Calculated properties

| crystal | functional | shortest bond from adsorbate Ta to surface Si [Å] | shortest bond from adsorbate Ta to surface Ta [Å] | shortest bond from adsorbate N to surface Si [Å] | shortest bond from adsorbate N to surface Ta [Å] | C-C bond length within the adsorbate [Å] | longest Ta-N bond length within the adsorbate [Å] |
|---|---|---|---|---|---|---|---|
| Ta((CH3)3CN)(N(CH3)2) adsorbed on Si-terminated TaSi2(10-12) | rev-vdW-DF2 | 2.57 | 3.13 | 1.78 | 2.24 | 1.53 | 2.20 |